Computed values

Calculations on Cl9 Cr2 Na1 Rb3 (P-3m1, #164) with r2SCAN+U+rVV10 yield a conduction-band effective mass parallel to the ab plane of 0.77 mₑ and an electron effective mass along the c axis of 1.2 mₑ.

Calculations on Bi5 Ga2 In5 (C2/m, #12) with r2SCAN+rVV10 yield a per-atom electron population of the occupied In(5s) states of 1.4, a mean energy of the filled indium 5s states measured from the Fermi level of -4.68 eV, a per-atom electron population of the occupied In(5p) states of 1.7, a per-atom electron population of the occupied Ga(4s) states of 1.4, a mean energy of the filled gallium 4s states measured from the Fermi level of -5.49 eV and a per-atom electron population of the occupied Ga(4p) states of 1.8.

Calculations on Al9 Mg2 Pt3 (Cmcm, #63) with r²SCAN yield an unscreened plasma frequency of 3.20 eV, a root-mean-square Fermi velocity of 6.17 ×10⁵ m/s, a product of electrical resistivity ρ and carrier mean free path λ of 32.5 ×10⁻¹⁶ Ω m², a smallest intraband plasma frequency of 2.44 eV, a ħω_p (max) of 3.55 eV and a ρ_0λ along the best axis of 25.2 ×10⁻¹⁶ Ω m².

With r²SCAN, we obtain for Bi1 N1 Ti3 (Cmcm, #63) a mean atoms-in-molecules (AIM) charge on Ti of 1.09 e, a mean atoms-in-molecules (AIM) charge on Bi of -1.26 e and a mean atoms-in-molecules (AIM) charge on N of -2.01 e.

With r²SCAN, we obtain for Ag2 Mg1 O4 (I4_1/a, #88) a valence-band separation E_v1 − E_v2 of 0.00 eV.

With r2SCAN+U+rVV10, we obtain for Fe2 I8 Ru1 (C2/m, #12) an electric field gradient V_zz at Fe of 3.08 ×10²¹ V/m², a quadrupole asymmetry parameter for iron of 0.51, an electric field gradient V_zz at Ru of -7.94 ×10²¹ V/m², a quadrupole asymmetry parameter for ruthenium of 0.91, a Ru quadrupolar coupling magnitude of 88.3 MHz and a highest nuclear quadrupole resonance frequency of ruthenium of 23.7 MHz.

Calculations on Cu1 Mg1 S4 Sn1 (Imma, #74) with r²SCAN yield an elastic modulus c44 of 31.9 GPa, an elastic modulus c55 of 30.5 GPa and an elastic modulus c66 of 22.1 GPa.

Calculations on C16H18 (C2/c, #15) with r2SCAN+rVV10 shifted to the HSE06 gap yield an energy at which direct absorption first reaches 1 per micrometre of 4.93 eV, a calculated energy difference ΔE (absorption onset minus band gap) of 0.15 eV, an energy at which direct absorption first reaches 10 per micrometre of 4.97 eV, an α_direct at λ = 589 nm of 0.00 per μm and a maximum theoretical PV efficiency for a 0.5-micrometer-thick absorber (direct absorption only) of 0.0 %.

With r²SCAN, we obtain for KZrF5·H2O (P21/c) a formation energy of -3.00 eV per atom.

With r²SCAN, we obtain for Al3 Y2 Zn2 (Cmcm, #63) an absorption cross section per unit volume of a small sphere in water from 400 to 700 nm of 13 μm²/μm³ and an absorption cross section per unit volume of a small sphere in water from 700 to 1350 nm of 5.0 μm²/μm³.

Calculations on Y3PdAl3Ge2 (P-62m) with r²SCAN yield a reflectivity (450 nm) of 53 %, a reflectivity (550 nm) of 48 %, a reflectivity (633 nm) of 51 % and a reflectivity (650 nm) of 51 %.

With r2SCAN+rVV10, we obtain for C13H10BrNO2 (P-1, #2) a volume per atom of 10.2 Å³/atom.

With r²SCAN, we obtain for Ba1 In6 La1 (Pmm2, #25) a La quadrupolar coupling magnitude of 12.5 MHz and a highest nuclear quadrupole resonance frequency of lanthanum of 2.63 MHz.

With r2SCAN+rVV10, we obtain for Cs3 Nd1 Pm2 S6 (C2/m, #12) a per-atom electron population of the occupied Cs(5p) states of 6.0, a centre of gravity of the occupied Cs 5p states with respect to the top of the valence band of -7.79 eV, a per-atom electron population of the occupied Nd(5d) states of 1.8, a per-atom electron population of the occupied Pm(5d) states of 1.8, a per-atom electron population of the occupied S(3p) states of 4.9 and a centre of gravity of the occupied S 3p states with respect to the top of the valence band of -1.20 eV.

With r²SCAN, we obtain for Cu6 Si2 Zr1 (P4/mmm, #123) (remark: metallic, and in good metals electrons carry most of the heat) a ratio of bulk modulus to shear modulus of 2.81, a longitudinal sound velocity of 5.56 km s⁻¹, a shear sound velocity of 2.73 km s⁻¹, a mean sound velocity v_m of 3.06 km s⁻¹, a Debye temperature (Θ_D) of 388 K and a theoretical minimum κ_L of 1.1 W m-1 K-1.

With r2SCAN+U+rVV10, we obtain for Cl7 K3 Mn2 (I4/mmm, #139) a mean atoms-in-molecules (AIM) charge on K of 0.88 e, a mean atoms-in-molecules (AIM) charge on Mn of 1.46 e and a mean atoms-in-molecules (AIM) charge on Cl of -0.80 e.